Simulation summary

the (41-52) twin boundary in WC-type WC was studied in DFT-r2SCAN, where its shortest C-C distance equals 1.48 Å, its shortest C-W distance equals 2.06 Å and its shortest W-W distance equals 2.57 Å.
Within CCSD(T)//ωB97X-D3(BJ), the gas-phase dissociative ionization e⁻ + CBrI2 → CBrI + I⁺ + 2 e⁻ (remark: not checked against measurements) is found to have a thermochemical threshold energy at 0 K of 11.99 eV.
Within HSE06 on r2SCAN geometries, a Ga atom (neighbours O at 1.83, 1.85, 1.86 and 1.92 Å; nearest metal Zn at 2.79 Å; 2.92 Å from the defect) at interstitial H (charge +1; as a hydroxyl; nearest metals In at 2.5 Å, In at 2.7 Å, In at 2.7 Å, In at 2.9 Å and Ga at 2.9 Å) in In-Ga-Zn oxide (amorphous, 3:2:1 metal atomic ratio) (remark: such values missed their lab check; a learned potential made the glass; the sign means little, as η is near 1) is found to have a quadrupole coupling C_Q of ⁷¹Ga of -16.5 MHz and a field-gradient asymmetry η of 0.91.
Within scalar-relativistic MP2, the magnesium–iridium neutral-atom pair in isolation (most stable electronic state found, E = 0 for the dissociated atoms) (remark: not checked against measurements; lacks spin-orbit coupling, which matters here) is found to have an interaction energy (0.9 Å apart) of 170.8 eV, an interaction energy (1 Å apart) of 107.7 eV, an interaction energy (1.1 Å apart) of 68.06 eV, an interaction energy (1.2 Å apart) of 43.44 eV, an interaction energy (1.3 Å apart) of 28.09 eV and an interaction energy (1.4 Å apart) of 18.05 eV.
Within DFT-HSE06, interstitial Ti in diamond cubic Si in Fd-3m (charge +1, spin 3/2, about Td symmetry, nucleus: Si with 4 Si at 2.36 Å, 8.06 Å from the atom with the most spin, mean of 24 alike) (remark: the isotropic part lacks core polarization) is found to have an isotropic ²⁹Si hyperfine coupling a of -1.12 MHz and an axial ²⁹Si hyperfine coupling b (A∥ = a + 2b) of -0.05 MHz.
An H atom (neighbours In at 1.92 Å (which has 5 O), In at 1.95 Å (5 O); nearest O at 2.85 and 2.86 Å) at an O vacancy holding two H (charge +2; as one H on metal and a hydroxyl; the missing O was bonded to 2 In and 1 Zn; nearest metals In at 2.1 Å, In at 2.1 Å, Zn at 2.6 Å, Zn at 3.6 Å and Zn at 3.6 Å) in a-InGaZnO4 at a low density of 5.53 g/cm³ was studied in DFT-r2SCAN (remark: such values missed their lab check, which had only other elements; a learned potential made the glass), where its quadrupole coupling C_Q of ²H equals 0.058 MHz and its field-gradient asymmetry η equals 0.15.
Within PBEsol (partly with r2SCAN force constants) + T-matrix and Boltzmann transport, a Zr_B center in cubic BAs in F-43m, no. 216 (q = +1, Zr relaxed off-site, no electron–phonon scattering, defect density 1e20 cm⁻³) (remark: the same calculation in r2SCAN missed its lab check on dopants that give free carriers; from a small supercell, whose images affect the defect strongly) is found to have a reduction of the lattice thermal conductivity at 300 K of 92 % and an added thermal resistivity at 300 K of 9.4 m K/kW.
A C atom (in C2H5O3Zn; bonded to 3 H and C) of the adsorbed product of the step O-ZnEt* + O3 → O-Zn(OOOEt)* (earlier: ZnEt2 binds at O-H and loses Et as C2H6) on hydroxylated wurtzite ZnO(0001) with a bridging OH density of 5.6 × 10¹⁴ cm⁻² (adsorbate coverage of 0.92 per nm²) was studied in HSE06 ΔSCF on r2SCAN+rVV10 geometries (remark: not checked against measurements; the slab has an unscreened polarization field; the product may have lower forms), where its core-level C 1s binding-energy shift (relative to C bonded to 3 H and C in gaseous ZnEt2) equals -1.80 eV.
Ca-substituted perovskite SrTiO3 (4 Ca on Sr sites per 8 formula units) (stress-free Pmm2 phase, one quasi-random configuration, a ≤ b ≤ c in the pseudocubic frame) was studied in DFT (LDA) (remark: the same calculation in r2SCAN+rVV10 missed its lab check; the perovskite cell's tilts and polarity may come from its cation order; the cell is polar, so this may be a frozen ferroelectric's response; omits the quantum motion that keeps real SrTiO3 non-polar), where its soft-mode frequency along a equals 106 cm-1, its soft-mode frequency along b equals 39 cm-1, its soft-mode frequency along c equals 64 cm-1, its soft-mode share of the ionic permittivity along a equals 0.19, its soft-mode share of the ionic permittivity along b equals 0.80 and its soft-mode share of the ionic permittivity along c equals 0.13.
Au substituting for Al at an intrinsic stacking fault (ISF) on (111) in Al in Fm-3m, no. 225 was studied in r2SCAN (VASP), where its Bader charge of Au (on the site nearest the fault plane) equals -2.3 e, its shortest Au-Al distance (on the site nearest the fault plane) equals 2.774 Å, its displacement of Au off its site (on the site nearest the fault plane) equals 0.09 Å, its Bader charge of Au (far from the fault) equals -2.4 e, its shortest Au-Al distance (far from the fault) equals 2.824 Å and its displacement of Au off its site (far from the fault) equals 0.00 Å.
the calcium–xenon neutral-atom pair in isolation (most stable electronic state found, E = 0 for the dissociated atoms) was studied in scalar-relativistic LDA (remark: not checked against measurements), where its interaction energy (0.25 Å apart) equals 10971.1 eV, its interaction energy (0.3 Å apart) equals 7112.2 eV, its interaction energy (0.35 Å apart) equals 4801.1 eV, its interaction energy (0.4 Å apart) equals 3377.5 eV, its interaction energy (0.45 Å apart) equals 2461.7 eV and its interaction energy (0.5 Å apart) equals 1840.2 eV.
The reaction N-H* + MoO2Cl2 → N-MoO2Cl* + HCl at a full inhibitor layer of benzenethiol (bound by PhSH + NH2* → C6H5S* + NH3; 3.4 per nm²), less one molecule per cell, on amorphous Si3N4 with surface densities of 4.3 NH2 and 4.3 NH per nm² (supercell area of 1.16 nm²) was studied in optB88-vdW//r2SCAN+rVV10 (remark: not checked against measurements; its edge-sharing tetrahedra may be unusually reactive; one patch of a glass that a learned potential made; the slab has a lower form), where its transition-state energy (relative to the separated reactants) equals 0.25 eV and its activation barrier (from the adsorbed state) equals 1.32 eV.
An Y_Si center in α-quartz SiO2 in P3_221, no. 154 (atoms exchanged with reservoirs of the pure elements) was studied in r2SCAN with HSE06 band edges (remark: not converged with the cell's size; not checked against measurements), where its formation energy with Fermi level in mid gap equals 0.88 eV and its most stable charge with Fermi level in mid gap equals -1 e.
one K interstitial in carbon-doped oxide (SiCOH) with a methyl-to-Si ratio of 1/3 (Fermi level at the middle of the band gap) was studied in r2SCAN+rVV10 on r2SCAN geometries (remark: not checked against measurements; the glass is a bond-switching model), where its most stable charge state equals 1 e.
the elementary step MoO2NCl* → MoO2Cl* + N* over Mo/N-terminated β-Mo2N(001) was studied in r2SCAN+rVV10//rev-vdW-DF2 (remark: this method puts whole depositions too far uphill), where its reaction energy (each species adsorbed separately) equals -0.14 eV.
Within ωB97M-V/SMD//B3LYP-D4, aqueous Si–O scission in a SiF3-OSiH3 cluster used to model SiO2 (H2O as the attacking species, F⁻ as the assisting anion) (associative attack at 1 molar etchant, with 3 more water molecules included explicitly) (remark: this method missed its lab check) is found to have a Gibbs energy barrier at 25 °C (largest rise from the reactants or any minimum reached first) of 60.3 kJ/mol and a log10 of the Eyring rate per bond in s⁻¹ (25 °C, 1 mol/L of etchant) of 2.2.
Within r2SCAN ΔSCF, an O atom (neighbours Ga at 1.92 Å (which has 4 O), In at 2.15 Å (5 O), Ga at 2.18 Å (5 O), In at 2.19 Å (5 O); 2.5 Å from the defect) at an O vacancy (charge +2; the missing O was bonded to 1 In and 2 Ga; nearest metals In at 2.2 Å, Ga at 2.7 Å, Ga at 2.8 Å, In at 3.3 Å and Ga at 3.5 Å) in amorphous In-Ga-Zn oxide (In:Ga:Zn = 1:4:1) (remark: not checked against measurements; a learned potential made the glass; without the cell's charged background, about 0.2 eV higher per unit of positive charge) is found to have a core-level O 1s binding-energy shift (relative to its element's mean in the defect-free film) of 0.11 eV.
Within DFT-HSE06, a vacancy of Mg in MgO in Fm-3m (charge -1, spin 1/2, about C4v symmetry) (remark: HSE06, which gave the structure, may spread the hole too far) is found to have a net spin on all the Mg atoms of -0.02 electrons and a net spin on all the O atoms of 1.02 electrons.
the gas-phase reaction W(OiPr)6 → WH(OiPr)5 + Me2CO was studied in ωB97M-V//PBE0-D3(BJ) (remark: not checked against measurements), where its activation enthalpy at 298 K (one step) equals 215.3 kJ/mol, its Gibbs energy of activation at 298 K and 1 bar (one step) equals 213 kJ/mol, its Gibbs energy of activation at 500 K and 1 bar (one step) equals 211 kJ/mol and its Gibbs energy of activation at 700 K and 1 bar (one step) equals 208 kJ/mol.
Within transition-state theory on HSE06-D3(BJ)//r2SCAN+rVV10 with a ωB97M-V cluster correction, the etch step (*Ge)(*GeH)2GeH + HBr(g) → (*Ge)(*GeH)GeHBr + *GeH2 (HBr breaking the Ge-Ge chain bond) on Ge(110) with a single hydrogen atom chemisorbed on each first-layer germanium atom (in-plane cell area of 1.36 nm²) (remark: r2SCAN+rVV10 missed its lab check on barriers) is found to have a log10 of the rate of crossing the barrier in s⁻¹ (from the gas at 1 Torr, per free site, 25 °C) of -26.4, a log10 of the rate of crossing the barrier in s⁻¹ (from the gas at 1 Torr, per free site, 250 °C) of -13.6, a log10 of the rate of crossing the barrier in s⁻¹ (from the gas at 1 Torr, per free site, 600 °C) of -6.7, a log10 of the rate constant of crossing the barrier in s⁻¹ (from the adsorbed state, 25 °C) of -19.4 and a log10 of the rate constant of crossing the barrier in s⁻¹ (from the adsorbed state, 250 °C) of -5.7.
the gas-phase ion-pair formation e⁻ + HfCp(OMe) → HfCp⁺ + OCH3⁻ + e⁻ was studied in B2GP-PLYP-D3(BJ)//ωB97X-D3(BJ) (remark: not checked against measurements; a ground state's spin is unsure), where its thermochemical threshold energy at 0 K equals 9.82 eV.
Within r2SCAN-D4//ωB97X-D3(BJ), the gas-phase dissociative ionization e⁻ + SiCpCl3 → SiCl3 + Cp⁺ + 2 e⁻ (remark: not checked against measurements) is found to have a thermochemical threshold energy at 0 K of 11.09 eV.
A free-standing 0.51 nm thick (10-10) film of TaN in P-6m2 (4 atomic layers, unlike faces with the top one Ta-terminated, 300 K, current along [0001]) was studied in RPBE on rescaled r2SCAN geometries (remark: not checked against measurements; a lower magnetic state may have been missed), where its ballistic conductance per width (Fermi level shifted by -0.2 eV) equals 6.86 G₀/nm, its ballistic conductance per width (Fermi level shifted by -0.1 eV) equals 5.32 G₀/nm, its ballistic conductance per width (Fermi level shifted by +0.1 eV) equals 4.39 G₀/nm and its ballistic conductance per width (Fermi level shifted by +0.2 eV) equals 4.57 G₀/nm.
the gas-phase dissociative ionization e⁻ + Zn(allyl)Cl → ZnCl⁺ + allyl + 2 e⁻ was studied in PBE0-D3(BJ)//ωB97X-D3(BJ) (remark: not checked against measurements), where its thermochemical threshold energy at 0 K equals 11.32 eV.